1. HfIrGe in P63mc, neutral Hf vacancy, 36-atom cell, from the pure elements: SevenNet-l3i5 (machine-learned potential) ΔEf 3.08 eV
2. GaBiO3 in P21/c, neutral V(Ga) center, pure-element reservoirs, 40-atom supercell: MACE-MPA-0 (machine-learned potential) ΔEf 6.68 eV
3. RuYP in P-62m, neutral V(P) center (next to 3 Ru and 6 Y), pure-element reservoirs, 27-atom supercell: DFT (LDA) (remark: doubtful: it includes the strain energy of another functional's geometry) ΔEf 4.71 eV
4. Mn3V2Ta in P4/mmm, neutral Ta(V) center, pure-element reservoirs, 24-atom supercell: MACE-MPA-0 (machine-learned potential) ΔEf 0.13 eV
5. Cs4Ag2PBi in Amm2, neutral V(Bi) center, pure-element reservoirs, 32-atom supercell: SOGGA (remark: doubtful: it includes the strain energy of another functional's geometry) ΔEf 2.75 eV
6. AlAg5 in P4/mmm, neutral Ag(Al) center, in the silver-rich limit, using a cell of 24 atoms: SG4 ΔEf -0.07 eV
7. Al2Ta3ZrC2 in P3m1, neutral Al(i) center, pure-element reservoirs, 32-atom supercell: DFT (LDA) (remark: doubtful: it includes the strain energy of another functional's geometry) ΔEf 0.84 eV
8. ordered In0.625Ga0.375Se in Pm, neutral V(Se) center (site 8 of 8), pure-element reservoirs, 32-atom supercell: rVV10 ΔEf 1.99 eV